PBEsol run on Rb2WBr6 (Fm-3m), on the lattice of Rb2UBr6 finished: ⟨d_NN⟩ = 2.816 angstrom, mean distance between the tungsten site and the 6 closest atoms = 2.523 angstrom